First-principles data

HgCd2Te3 [Imm2, orthorhombic], (132) surface; r2SCAN+rVV10; surface energy σ 0.33 J/m²
Rb2NaNbS4 [Fddd, orthorhombic]; r2SCAN+rVV10 with independent particles and HSE06's gap, where absorption reaches 1 per μm; threshold energy hν for an absorption coefficient of 1 per micron 3.60 eV
Al2CS [P-3m1], carriers: holes; PBEsol, with the gap widened to HSE06's; ion-clamped dielectric constant (Eg increased to the HSE06 value) 5.1; static permittivity εs (HSE06-corrected band gap) 7.8
chalcopyrite LiInSe2 [I-42d], bands: hse06, direction: fastest, kelvin: 300, field: 100, length: 50, alpha: 1.0; ensemble Monte Carlo (on r2SCAN's valleys corrected by HSE06, with an input set by hand) (remark: with an input chosen by hand); maximum of the electron velocity–field curve 1.44 10⁷ cm/s; electric field to reach 90% of the maximum electron drift velocity 51 kV/cm; field strength at which the electron drift velocity vd peaks 68 kV/cm; electron velocity roll-off from the peak field Ep to 2E_p 35 %; drift velocity of electrons in an electric field of 100 kV/cm 1.21 10⁷ cm/s; average electron energy at 100 kV/cm 0.498 eV
LiCrP2O7 (lithium chromium pyrophosphate) [C2, monoclinic]; r2SCAN+U; modulus of rigidity (G) 78 GPa; E 196 GPa
Cu2ZnSiSe3S [Cm, monoclinic]; r2SCANh; formation energy from the elements -0.58 eV atom⁻¹
Hg2Sn2Sb3As [C2, monoclinic]; r2SCAN+rVV10; modulus of rigidity (G) 20 GPa; E 54 GPa
Pr2Cd5 [Ibam]; r2SCAN, for the best-conducting or the mean polarisation (remark: above a zero of ε1 at 1.20 eV that is too damped to count); energy of the first plasmon for the polarisation of highest conductivity or averaged over polarisations 9.99 eV
Mg2Ge2As3P [C2]; r2SCAN; formation energy from the elements -0.37 eV atom⁻¹
ThCr2Si2-type ScCo2Si2; anisotropic Eliashberg theory in r2SCAN; Tc (anisotropic Eliashberg, r2SCAN, any SOC correction included) 0.0 K
ZnTi5N6 [C2/m, monoclinic]; r2SCAN; incompressibility 279 GPa
Nb2Ru6B [Fm-3m, cubic]; r2SCAN+rVV10; ωp,a 4.93 eV; Drude plasma frequency for E ∥ b 4.93 eV; c-axis plasma energy ħω_p 4.93 eV; intraband plasma frequency maximised over crystal directions 4.93 eV